* Np2Rh2Al (P4/mbm): optPBE-vdW volume per atom 20.0 Å^3/atom
* ZnIn$_{8}$ (I4/mmm): GGA-PBEsol formation energy 0.04 eV atom⁻¹
* C$_{2}$N$_{4}$O$_{4}$S$_{3}$ (C2/c), under biaxial strain of -1% in the (001) plane: r²SCAN+rVV10 conduction-band effective mass 2.73 mₑ
* In$_{3}$Y$_{4}$Fe$_{2}$ (P2/m): MACE-MPA-0 (machine-learned potential) volume per atom 23.8 Å^3/atom